gas-phase dissociative electron attachment e⁻ + Ge(vinyl)2 → Ge(vinyl) + C2H3⁻ by CCSD(T)//ωB97X-D3(BJ) (remark: not checked against measurements) -> thermodynamic threshold energy at 0 K 2.58 eV
C migration (inward) at CoSi2(111) (Si termination), carbon at 2.0 atoms per nm², moving from its lowest energy minimum at depths up to 2.58 Å to its lowest at depths of 2.58 to 5.16 Å by rev-vdW-DF2 + harmonic transition-state theory (remark: not checked against measurements; the thin clean slab is slightly more stable with its upper planes slid; the saddle leads to a state with a displaced host atom) -> log₁₀[k(200 °C)/s⁻¹] -3.0, log₁₀[k(300 °C)/s⁻¹] -0.2, log₁₀[k(400 °C)/s⁻¹] 1.8
single Sb atom inserted into an organosilicate glass network (SiCOH) with a 2:3 ratio of methyl groups to Si atoms, defect charge 0, ensemble average over cells by r2SCAN+rVV10 on r2SCAN geometries (remark: not checked against measurements; the glass is a bond-switching model) -> effective migration barrier over 10 Å, measured from the lowest site 2.04 eV
self-trapped holes (peroxide, charge state +2) in amorphous Ga-Zn-O (Ga:Zn = 1:2), on atoms up to a few Å from a valence-band-edge O atom initially bound to Ga at 1.82 Å and to Zn at 1.90 and 1.92 Å by HSE06 (relaxed in HSE06) (remark: a learned potential made the glass; not checked against measurements, and a related check on crystals missed; one site in one model) -> effective U of the defect -0.85 eV